First-principles data

Compound  Space group  Theory  Result
Ca(SeCN)2  C2/c  HSE06  volume 19 Å³ per atom
fcc cobalt metal(111)  -  RPBE  adsorption energy of O by RPBE 0.02 eV; adsorption energy of C by RPBE 2.22 eV; adsorption energy of C less that of O by RPBE 2.195 eV